Q: What does DFT-r2SCAN give for an O atom (bonded to 3 In; 2.98 Å from the defect) at an O vacancy holding one H (charge -1; as H on metal; the missing O was bonded to 2 In and 2 Zn; nearest metals Zn at 2.0 Å, In at 2.0 Å, Zn at 2.2 Å, In at 2.4 Å and Zn at 3.1 Å) in non-crystalline In–Ga–Zn oxide with [In]:[Ga]:[Zn] = 5:1:6 (remark: such values missed their lab check; a learned potential made the glass; it may ionize in a larger cell; metals trap two of the electrons, and in HSE06 such forms are almost never as stable as charge +1)?
A: The ¹⁷O quadrupole coupling constant (C_Q) is 4.75 MHz and the EFG asymmetry parameter η is 0.21.

Task: estimate the HSE06 on r2SCAN geometries result for an O atom (bonded to 2 In and 1 Zn; 2.91 Å from the defect) at an O vacancy holding one H (charge +1; as H on metal; the missing O was bonded to 3 In; nearest metals In at 2.1 Å, In at 2.2 Å, In at 2.5 Å, Zn at 3.1 Å and Zn at 3.1 Å) in amorphous InZnO_x (In/Zn = 2/1) (remark: such values missed their lab check; a learned potential made the glass).
Answer: ¹⁷O quadrupole coupling constant (C_Q) 3.31 MHz